Simulation summary

compound, system, theory, remark, ΔH_298K of reaction [kJ/mol]
the gas-phase reaction MeCpH → cyclo[C(CH2)CHCHCHCH] + H2, MeCpH: 1-methylcyclopentadiene, ωB97M-V//PBE0-D3(BJ), not checked against measurements, 127.3